Q: What does r²SCAN give for TiMnB3 (Cmcm)?
A: The resistivity times mean free path along worst axis is 43.7 ×10⁻¹⁶ Ω m².

Q: What does r2SCAN+rVV10 give for Cs2IrI2Br4 (I4/mmm)?
A: The resistivity times mean free path along worst axis is 76.0 ×10⁻¹⁶ Ω m² and the spin polarisation of current is -100 %.

Task: estimate the r²SCAN result for CoNi2CuN (P4/mmm).
Answer: resistivity times mean free path along worst axis 17.0 ×10⁻¹⁶ Ω m² and spin polarisation of current 25 %

Task: estimate the r²SCAN result for Ag4F3 (Amm2).
Answer: resistivity times mean free path along worst axis 738 ×10⁻¹⁶ Ω m²